First-principles data

At the DFT-r2SCAN level, KLi3SiS4 (P-1) shows an electrons per atom (filled shells, K 3p) of 6.0, a band centre from the valence band top (filled shells, K 3p) of -12.87 eV, an electrons per atom (filled shells, Si 3p) of 2.2, an electrons per atom (filled shells, S 3p) of 5.1 and a band centre from the valence band top (filled shells, S 3p) of -1.66 eV.

At the DFT-r2SCAN level, Pd6In5Ga (Cmmm) shows an electrons per atom (filled shells, Pd 4d) of 9.4, a band centre from the Fermi level (filled shells, Pd 4d) of -3.40 eV, an electrons per atom (filled shells, In 5s) of 1.0, a band centre from the Fermi level (filled shells, In 5s) of -6.83 eV, an electrons per atom (filled shells, In 5p) of 2.1 and a band centre from the Fermi level (filled shells, In 5p) of -3.95 eV.

According to r2SCAN+rVV10, Bi3Te2Se (P-3m1) has an electrons per atom (filled shells, Bi 6s) of 1.9, a band centre from the Fermi level (filled shells, Bi 6s) of -11.08 eV, an electrons per atom (filled shells, Bi 6p) of 2.7, an electrons per atom (filled shells, Te 5s) of 1.9, a band centre from the Fermi level (filled shells, Te 5s) of -11.38 eV and an electrons per atom (filled shells, Te 5p) of 4.3.

At the DFT-r2SCAN level, LuRuGe (Pnma) shows an electrons per atom (filled shells, Lu 5d) of 2.1, a band centre from the Fermi level (filled shells, Lu 5d) of -2.60 eV, an electrons per atom (filled shells, Lu 4f) of 14, a band centre from the Fermi level (filled shells, Lu 4f) of -4.53 eV, an electrons per atom (filled shells, Ru 4d) of 7.5 and a band centre from the Fermi level (filled shells, Ru 4d) of -2.08 eV.

At the DFT-r2SCAN level, Li2MgPdF6 (P1) shows an electrons per atom (filled shells, Pd 4d) of 8.4, a band centre from the valence band top (filled shells, Pd 4d) of -1.38 eV, an electrons per atom (filled shells, F 2p) of 5.7 and a band centre from the valence band top (filled shells, F 2p) of -4.12 eV.

At the r2SCAN+rVV10 level, La5RuBi2 (Pnma) shows an electrons per atom (filled shells, Bi 6s) of 1.6, a band centre from the Fermi level (filled shells, Bi 6s) of -10.98 eV, an electrons per atom (filled shells, Bi 6p) of 3.6 and a band centre from the Fermi level (filled shells, Bi 6p) of -2.56 eV.

According to DFT-r2SCAN, MgPd7Cu4 (P-1) has an electrons per atom (filled shells, Pd 4d) of 9.5, a band centre from the Fermi level (filled shells, Pd 4d) of -2.59 eV, an electrons per atom (filled shells, Cu 3d) of 9.8 and a band centre from the Fermi level (filled shells, Cu 3d) of -2.16 eV.

At the r2SCAN+U level, BaCr2(P2O7)2 (P-1) shows an electrons per atom (filled shells, Ba 5p) of 6.0, a band centre from the valence band top (filled shells, Ba 5p) of -11.04 eV, an electrons per atom (filled shells, Cr 3d) of 4.0, a band centre from the valence band top (filled shells, Cr 3d) of -2.12 eV, an electrons per atom (filled shells, P 3p) of 1.1 and a band centre from the valence band top (filled shells, P 3p) of -5.97 eV.

According to DFT-r2SCAN, AgInGa4 (C2/m) has an electrons per atom (filled shells, Ga 4s) of 1.2, a band centre from the Fermi level (filled shells, Ga 4s) of -5.84 eV, an electrons per atom (filled shells, Ga 4p) of 2.0 and a band centre from the Fermi level (filled shells, Ga 4p) of -4.05 eV.

According to DFT-r2SCAN, RaCaGdBiO6 (C2/c) has an electrons per atom (filled shells, Gd 5d) of 1.3, a band centre from the valence band top (filled shells, Gd 5d) of -2.16 eV, an electrons per atom (filled shells, Gd 4f) of 7.1, a band centre from the valence band top (filled shells, Gd 4f) of -1.93 eV, an electrons per atom (filled shells, Bi 6s) of 1.0 and a band centre from the valence band top (filled shells, Bi 6s) of -8.22 eV.

At the DFT-r2SCAN level, FeCo5 (C2/m) shows an electrons per atom (filled shells, Fe 3d) of 6.7, a band centre from the Fermi level (filled shells, Fe 3d) of -2.97 eV, an electrons per atom (filled shells, Co 3d) of 7.8 and a band centre from the Fermi level (filled shells, Co 3d) of -2.83 eV.

At the DFT-r2SCAN level, LaAsO3 (R3m) shows an electrons per atom (filled shells, La 5d) of 1.1, a band centre from the valence band top (filled shells, La 5d) of -2.53 eV, an electrons per atom (filled shells, La 4f) of 0.2, a band centre from the valence band top (filled shells, La 4f) of -1.75 eV, an electrons per atom (filled shells, As 4s) of 1.3 and a band centre from the valence band top (filled shells, As 4s) of -6.41 eV.

At the r2SCAN+U level, Ca3CmTi4O12 (Pm) shows an electrons per atom (filled shells, O 2p) of 5.0 and a band centre from the Fermi level (filled shells, O 2p) of -5.37 eV.

At the DFT-r2SCAN level, Y2Ag3SbSe6 (C2/m) shows an electrons per atom (filled shells, Ag 4d) of 9.9, a band centre from the valence band top (filled shells, Ag 4d) of -3.65 eV, an electrons per atom (filled shells, Y 4d) of 1.8, an electrons per atom (filled shells, Sb 5s) of 1.9, a band centre from the valence band top (filled shells, Sb 5s) of -8.54 eV and an electrons per atom (filled shells, Sb 5p) of 2.4.

At the r2SCAN+rVV10 level, Na2HgI4 (Fd-3m) shows an electrons per atom (filled shells, Hg 5d) of 10, a band centre from the valence band top (filled shells, Hg 5d) of -5.94 eV, an electrons per atom (filled shells, I 5p) of 5.6 and a band centre from the valence band top (filled shells, I 5p) of -1.12 eV.

At the r2SCAN+rVV10 level, Ca3SbP (Pnma) shows an electrons per atom (filled shells, Sb 5s) of 1.8, a band centre from the valence band top (filled shells, Sb 5s) of -8.00 eV, an electrons per atom (filled shells, Sb 5p) of 4.9, a band centre from the valence band top (filled shells, Sb 5p) of -1.07 eV, an electrons per atom (filled shells, P 3p) of 5.0 and a band centre from the valence band top (filled shells, P 3p) of -1.37 eV.